Computed values

- KAu2Sn (Pnma), (100) surface: r2SCAN meta-GGA work function 2.87 eV
- Pd4AuIn (C2/m): r2SCAN+rVV10 degree of elongation of the equilibrium particle shape 1.01, degree of flatness of the equilibrium particle shape 1.05, area-averaged γ of the equilibrium crystal shape (ECS) 1.67 J/m^2, energy of formation of a 5 nm nanocrystal -0.149 eV/atom, sphericity of the Wulff shape 0.93
- Hf3Zr2Ge3 (Cmcm): r2SCAN meta-GGA modulus of elasticity in shear 82 GPa, Young modulus 205 GPa
- monoclinic AlGa2Ca8 (C2/m): r2SCAN+rVV10 modulus of elasticity in shear 19 GPa, Young modulus 47 GPa